[r²SCAN+rVV10 with independent particles and G0W0's gap] rhombohedral perovskite cesium germanium trichloride, gap: G0W0, wavelength: 589, thickness: 500: polarization anisotropy of the absorption onset = 0.08 eV, abs. coeff. (589 nm) = 0.00 per μm, high-frequency dielectric constant ε_∞ in the independent-particle approximation = 3.66, Abbe no. = 15.8
[r²SCAN+rVV10 with independent particles and HSE06's gap] vacancy-ordered double perovskite cesium hafnium bromide, gap: HSE06, wavelength: 589, thickness: 500: polarization anisotropy of the absorption onset = 0.00 eV, abs. coeff. (589 nm) = 0.00 per μm, high-frequency dielectric constant ε_∞ in the independent-particle approximation = 3.54, Abbe no. = 23.5